Calculations on copper indium selenide (CuIn5Se8) (P-42m) with DFT (r2SCAN) yield a modulus of elasticity in shear of 18 GPa and a Young modulus of 45 GPa.
Calculations on barium titanium oxide (Ba2Ti11O24) (P1) with r2SCAN+rVV10 yield a modulus of elasticity in shear of 56 GPa and a Young modulus of 147 GPa.
With r2SCAN+U, we obtain for manganese vanadium oxide (MnVO4) (Cmcm) a modulus of elasticity in shear of 41 GPa and a Young modulus of 109 GPa.
With DFT (r2SCAN), we obtain for sodium tin oxide (Na4SnO3) (Cc) a modulus of elasticity in shear of 24 GPa and a Young modulus of 60 GPa.
With DFT (r2SCAN), we obtain for zirconium tin oxide (Zr3SnO8) (P-1) a modulus of elasticity in shear of 81 GPa and a Young modulus of 214 GPa.
Calculations on yttrium iron chromium oxide (Y2FeCrO6) (P21/c) with r2SCAN+U yield a modulus of elasticity in shear of 98 GPa and a Young modulus of 253 GPa.
With DFT (r2SCAN), we obtain for zirconium tantalum carbide (ZrTa5C6) (C2/m) a modulus of elasticity in shear of 223 GPa and a Young modulus of 543 GPa.
With DFT (r2SCAN), we obtain for RbCuMnS2 (I-4m2) a modulus of elasticity in shear of 22 GPa and a Young modulus of 56 GPa.
With DFT (r2SCAN), we obtain for hafnium titanium nitride (HfTiN2) (P4/mmm) a modulus of elasticity in shear of 181 GPa and a Young modulus of 448 GPa.
With DFT (r2SCAN), we obtain for indium aluminum nitride (InAlN2) (Pmc21) a modulus of elasticity in shear of 85 GPa and a Young modulus of 220 GPa.
Calculations on promethium mercury sulfide (Pm4HgS2) (R-3m) with r2SCAN+rVV10 yield a modulus of elasticity in shear of 28 GPa and a Young modulus of 73 GPa.
With DFT (r2SCAN), we obtain for MgZnTeSe (R3m) a modulus of elasticity in shear of 20 GPa and a Young modulus of 54 GPa.
Calculations on intermetallic ScRh2Sn2 (Pmmn) with DFT (r2SCAN) yield a modulus of elasticity in shear of 57 GPa and a Young modulus of 150 GPa.
With DFT (r2SCAN), we obtain for lead platinum oxide (Pb2PtO6) (Pnnm) a modulus of elasticity in shear of 47 GPa and a Young modulus of 123 GPa.
Calculations on Mg2GaSbN4 (Pc) with DFT (r2SCAN) yield a modulus of elasticity in shear of 75 GPa and a Young modulus of 192 GPa.
With DFT (r2SCAN), we obtain for Ca2Ir2Si2B (C2/m) a modulus of elasticity in shear of 61.1 GPa and a Young modulus of 153 GPa.